At the PBEsol level, Ti2PbN in R-3m, rhombohedral shows an elastic-constant Debye temperature TD of 351.9 K. According to WC, MnPdSb4 in P2/m, monoclinic (spins up-down-up-down) has a DOS within ~0.4 eV of EF of 0.498 states/eV per atom and a largest local magnetic moment (spin contribution) of 1.510 Bohr magnetons. At the r2SCAN level, RuNi3 in Pm-3m, cubic shows a formation energy of 0.20 eV atom⁻¹. At the r2SCAN level, Mn2Cu9Sb in P4/mmm (remark: doubtful: it includes the strain energy of another functional's geometry) shows a formation energy of 0.04 eV atom⁻¹. At the r2SCAN level, Cd2ScPd3 in P4/mmm shows a mean atomic volume of 17.3 Å³/atom. At the BEEF-vdW level, MnCu2 in Pnma, orthorhombic (on the lattice of MnPt2) shows a theoretical electronic band gap of 0.00 eV. According to PET-OMat-S (machine-learned potential), Tl8Al in I4/mmm has a formation energy of 0.07 eV atom⁻¹. At the HSE06 level, RbKCuP in P21/m, monoclinic shows a theoretical electronic band gap of 1.93 eV. At the rVV10 level, C14H14N4Se4 in P-1, triclinic shows an isotropic shear modulus μ (Hill approximation) of 5.15 GPa, a polycrystalline Young's modulus (Hill) of 14.01 GPa and a ν (Hill average) of 0.361. At the RPA@r2SCAN level, Sc2CuAlO5 in P3m1, trigonal shows a formation energy of -2.80 eV atom⁻¹. According to HISS+SOC, BaSrZrTaO6 in I-4m2 has a DOS within ~0.4 eV of EF of 0.177 states/eV per atom. According to PET-MAD-S 1.6 (machine-learned potential), Pd3Sn4 in R-3m, rhombohedral has a single-crystal elastic constant C44 of 43.80 GPa, a ν (Hill average) of 0.359, a longitudinal wave speed cL in a polycrystal of 3.863 km s⁻¹, an aggregate shear-wave velocity VS of 1.810 km s⁻¹ and an elastic-constant Debye temperature TD of 219.2 K. According to MACE-MPA-0 (machine-learned potential), Y4LaSb5 in I4/m, tetragonal has a formation energy of -1.18 eV atom⁻¹. As measured, unstrained Ni2SiO4 (spinel, Fd-3m) has a = 8.042 Å (X-ray powder diffraction). As measured, unstrained Ni2SiO4 (γ (spinel), Fd-3m) has a density of 5.348 g/cm³ (296 K, X-ray diffraction). At the HSE06 level, Ni2SiO4 (nickel orthosilicate) in Fd-3m, cubic (-1.5% uniaxial strain along [111]) shows a lattice parameter a of 8.033 Å, a crystallographic density Dx of 5.370 g/cm^3, an average nearest-neighbor distance ⟨dNN⟩ of 1.766 Å, a shortest bond length from Si to its first coordination sphere of 1.651 Å, a d_max from Si to its first coordination shell of 1.653 Å and an average Poisson strain of 0.448 %. At the PET-OMat-S (machine-learned potential) level, Ba4Li8SnBiAs6 in I-42m shows a mean atomic volume of 23.4 Å³/atom. According to r2SCAN, Sr2Zn2As3 in C2/m (-1.2% biaxial strain in the (001) plane) has an energy difference ΔE with respect to the unstrained lattice of 2.788 meV atom⁻¹ and an average in-plane stress (tensile positive) of -1.442 GPa. According to vdW-DF2, Sc4GaSeS2 in P2/m has a DOS within ~0.2 eV of EF of 0.479 states/eV per atom. At the r2SCAN-L level, Au5Zn3 in P4/mmm, tetragonal shows a theoretical electronic band gap of 0.00 eV. According to PBEsol, W3Ir2Ni in P4/mmm, tetragonal has a K0 of 333 GPa. According to WC, Mg6Te5Se in C2/m, monoclinic (-3.6% uniaxial strain along [010]) has a mean atomic volume of 24.9 Å³/atom. At the r2SCAN level, TiWV2C4 in C2/m shows a ⟨d⟩ from the Ti site to its 6 NNs of 2.141 Å. According to B3PW91, La3LuSc2O9 in P3m1, trigonal has a theoretical electronic band gap of 4.77 eV. According to HSE06, GaAl2P3 in Cc, monoclinic (-2% uniaxial strain along [100]) has a theoretical electronic band gap of 2.08 eV. According to HSE12, MnF6 in R-3, rhombohedral has a theoretical electronic band gap of 1.85 eV.